Ni6AuZn5 [P2/m], (001) surface, 6.2 Å film by vdW-DF-cx (remark: doubtful: the cell's symmetry or starting geometry may have kept it from a lower structure) → work function 4.74 eV
CdGeO3 [C2/c], (001) surface, 7.9 Å film by PBEsol+D3(BJ) (remark: doubtful: it includes the strain energy of another functional's geometry) → surface energy 1.27 J/m2
ZrNb4Mn5 [P4/mmm], (101) surface, 11.9 Å film by GGA-PBEsol → calculated band gap 0.00 eV
intermetallic MnCo3Al2(101) surface [P4/mmm], 5.4 Å thin film by HSE → calculated band gap 0.00 eV
ordered WSSe0.5Te0.5 [P3m1] by HSE → calculated gap between filled and empty levels 0.354 eV
intermetallic Sc4Co2Cu(0001) surface [R-3m], 7.0 Å thin film by HSE → work function 2.89 eV
Pd7SnP2Te2 [I4/mmm], chlorine incorporated on the tellurium sublattice (Cl_Te), site fraction 1/4 by mBEEF (remark: doubtful: it includes the strain energy of another functional's geometry) → substitution energy 0.38 eV
TiSnSe2Te2 [P2/m], sheet, 2 layers by HSE03+SOC (remark: doubtful: the k-mesh, or the interpolation on it, may be too coarse) → density of states within about 0.2 eV of the Fermi level 0.216 states/eV per atom
TaSnS3Se [P3m1], gallium incorporated on the tin sublattice (Ga_Sn), site fraction 1/4 by r2SCAN+D3(BJ) → density of states within about 0.4 eV of the Fermi level 0.356 states/eV per atom
tantalum tungsten titanium carbide (Ta3WTi2C6) [P-1], neutral vacant tantalum site (Va_Ta) (site 1 of 2), 24-atom host supercell, chemical potentials taken from the elemental phases by r²SCAN → formation energy 5.04 eV
AgSnMnTe3 [P21/m], (001) surface, 9.3 Å film by HISS (remark: doubtful: it includes the strain energy of another functional's geometry) → surface energy 0.00 J/m2
In3Al2N3As2 [Cm], neutral In vacancy (site 1 of 3), 30-atom cell, from the pure elements by HSE (remark: doubtful: it includes the strain energy of another functional's geometry) → formation energy 2.17 eV